Calculated properties

We ran r2SCAN + one-dimensional multiphonon theory with HSE06 coupling on N on O's site next to a vacancy of Zn in InGaZnO4 in P2/m (with its cations ordered, on the O site with 2 Ga + 2 Zn neighbours at a mean 1.99 Å, net spin 1 μB at charge +2 and 2 μB at charge +1, in a metastable form at charge +2) (remark: the same atoms are lower as another defect; other routes probably dominate; such values missed their lab check badly, and real capture can be far faster) and found that its direct nonradiative multiphonon electron capture cross section at T = 300 K, initial charge state +2 is 1e-15 cm².
We ran r2SCAN+rVV10 on the reaction Si-N + H2S → Si-SH + H-N of one molecule with one Si-N bond in amorphous SiOCN containing 11 atomic percent hydrogen (modeled as Si₄₀O₄₀N₁₈C₁₀H₁₄) (at one 1.74 Å bond picked for a low transition state, with the attacked Si bonded to 1 O, 1 N and 2 C, and the leaving N to 1 H and 2 Si at angles of 113° and 121° to the bond, with the molecule beside it, before it reacts) (remark: the glass is a bond-switching model) and found that its Bader effective charge of the Si being attacked is 2.98 e, its net Bader charge on the departing N is -1.97 e, its atoms-in-molecules (AIM) net charge of the molecule's sulfur is 0.08 e and its QTAIM charge of the transferred H atom is -0.03 e.
When the asymmetric 52.2° Σ75 (3 4̄ 0)/(2 1̄1 10) grain boundary of CsCl-type NiAl with interstitial oxygen (site no. 128 of 141 in order of increasing energy from a machine-learning potential, 0.81 solutes per nm²) is calculated with DFT (r2SCAN) (remark: not checked against measurements; counted from an added atom in the bulk, though it's lower there on a host's site; may depend on the cell's size), the segregation energy from an interstitial site in bulk NiAl (negative if bound) is -0.13 eV.
When the gas-phase dissociative electron attachment e⁻ + SnMe3(iPr) → SnMe2(iPr)⁻ + CH3 is calculated with CCSD(T)//ωB97X-D3(BJ) (remark: not checked against measurements), the reaction threshold energy from thermochemistry at 0 K is 1.29 eV.
We ran DFT (r2SCAN) on an O atom (bonded to 2 In, 1 Ga and 1 Zn; 2.97 Å from the defect) at an O vacancy with one H 3.0 Å away (charge -1; as H on metal; the missing O was bonded to 1 Ga and 2 Zn; the metals nearest to the vacant site are Ga at 1.6 Å, Zn at 1.7 Å, Zn at 2.0 Å, Zn at 3.0 Å and Zn at 3.2 Å) in amorphous oxide with a metal composition of In:Ga:Zn = 5:1:3 (remark: not checked against measurements; a learned potential made the glass; it may ionize in a larger cell; metals trap two of the electrons, and in HSE06 such forms are almost never as stable as charge +1; without the cell's charged background, about 0.2 eV higher per unit of positive charge; with the core hole its sign may differ) and found that its initial-state O 1s core-level binding energy shift relative to the O average in the defect-free film is 0.24 eV and its O 1s binding energy shift in the initial-state approximation, relative to the same atom without the defect is -0.14 eV.
When single Hf atom on free-standing graphene with a six-atom vacancy (one ring removed) whose 6 edge atoms are each terminated by one F is calculated with HSE06+rVV10 on r2SCAN+rVV10 geometries (remark: the same calculation in r2SCAN+rVV10 missed its lab check; a lower state that displaces an atom of the sheet isn't counted), the depth of the deepest binding site below the free-atom energy (positive if bound) is 1.98 eV and the ΔE_min (ref. adatom on pristine sheet) is -0.35 eV.
When a surface Zr atom (bonded to 6 O, and to Cl of the adsorbate; 1.5 Å below the adsorbate-free surface's top heavy atom; one of 2 alike) beside intact adsorbed MoOCl4 on hydroxylated (1̄11) surface of monoclinic ZrO₂ with 4.5 bridging OH groups per nm² (coverage 0.75 × 10¹⁴ cm⁻²) is calculated with r2SCAN+rVV10 (remark: a bond of the surface opens), the shortest Zr–O bond length is 2.06 angstrom, the d_max(Zr–O) is 2.34 angstrom and the surface–adsorbate Zr–Cl bond length is 2.68 angstrom.
We ran DFT (r2SCAN) on an O atom (bonded to 3 Ga; 2.60 Å from the defect) at interstitial H (charge -1; as H on metal; nearest metals Zn at 1.7 Å, Ga at 1.7 Å, Ga at 3.2 Å, Ga at 3.3 Å and Ga at 3.4 Å) in amorphous Ga-Zn oxide (Ga:Zn = 2:1) (remark: not checked against measurements; a learned potential made the glass; usually not the lowest form at this charge; includes a lasting rearrangement of the glass; without the cell's charged background, about 0.2 eV higher per unit of positive charge; with the core hole its sign may differ) and found that its initial-state O 1s core-level binding energy shift relative to the O average in the defect-free film is 0.21 eV and its O 1s binding energy shift in the initial-state approximation, relative to the same atom without the defect is 0.22 eV.
When the dication [Bi(HSO₄)(H₂O)₇]²⁺ in water (dodecahedral, singlet, ligand bound by 1 sulfuryl O, protonated at sulfuryl O; ligand, in any protonation state: sulfate) is calculated with B3LYP-D4/C-PCM with no outer waters, the Bi–O(sulfuryl) bond length is 2.483 angstrom, the distance from Bi to the nearest coordinated water oxygen is 2.465 angstrom and the d_max(Bi–OH2) is 2.634 angstrom.
We ran r2SCAN-D4//ωB97X-D3(BJ) on gaseous Y(NH2)(OiPr)2 (name: amidodiisopropoxoyttrium) (remark: not checked against measurements) and found that its VIE is 7.95 eV, its adiabatic IP is 7.65 eV, its vertical electron affinity is 0.32 eV, its electron affinity (adiabatic) is 0.52 eV and its first VDE of the corresponding monoanion is 0.66 eV.
When HF-induced Si–H bond breaking in the silicon model cluster Si(SiH₃)₃–H in water (6 additional explicit H₂O, etchant at 1 mol L⁻¹, associative reaction path) is calculated with r2SCAN-D4/SMD//B3LYP-D4 (remark: this method missed its lab check; in ωB97M-V/SMD it lies below a neighboring minimum, so is no barrier from that side), the ΔG_TS1 vs. isolated reactants (Si–F bond making plus 2 H transfers, T = 25 °C) is 72.2 kJ mol⁻¹.
We ran ωB97M-V//ωB97X-D3(BJ) on the gas-phase reaction Ru(NH₂)Cl₃ + NH₃ → Ru(NH₂)₂Cl₂ + HCl (remark: this method missed its lab check on transition metals' reaction enthalpies) and found that its heat of reaction ΔH at 298 K is 6.5 kJ mol⁻¹, its ΔG of reaction at 100 °C and 1 bar is 11.5 kJ mol⁻¹, its ΔG of reaction at 200 °C and 1 bar is 12.5 kJ mol⁻¹, its ΔG of reaction at 300 °C and 1 bar is 13.4 kJ mol⁻¹ and its ΔG of reaction at 400 °C and 1 bar is 14.0 kJ mol⁻¹.